Task: estimate the r2SCAN+rVV10 result for the reaction N-H* + Hf(NEtMe)4 → N-Hf(NEtMe)3* + HNEtMe (Hf(NEtMe)4 = tetrakis(ethylmethylamido)hafnium) on NH$_2$/NH-terminated amorphous Si$_3$N$_4$ (4.3 NH$_2$/nm², 4.3 NH/nm²) (2.33 nm² of surface per supercell) (remark: not checked against measurements; its edge-sharing tetrahedra may be unusually reactive; one patch of a glass that a learned potential made; the slab has a lower form).
Answer: ΔE$_r$ for forming the adsorbed products from the non-interacting reactants -1.27 eV, energy of the separated products relative to the separated reactants -0.68 eV, reaction energy between isolated reactants and isolated products, surface annealed -0.99 eV and byproduct desorption energy, E$_{des}$ 0.59 eV

Task: estimate the LAK ΔSCF on r2SCAN geometries result for an N atom (bonded to 6 Ti at 2.07 to 2.25 Å; 4.4 Å into the electrode from the electrode's outer plane) in a stack of metal-insulator-metal stack of monoclinic (010) HfO$_2$ with (001) TiN electrodes and an additional oxygen dose of 7.5 × 10¹⁴ atoms/cm² (remark: atoms' shifts narrowly missed their lab check; one small model of the interface).
Answer: N 1s CEBE (zero at E$_F$, scale calibrated to one measured line) 396.98 eV and N 1s BE shift vs. the electrode-interior average -0.02 eV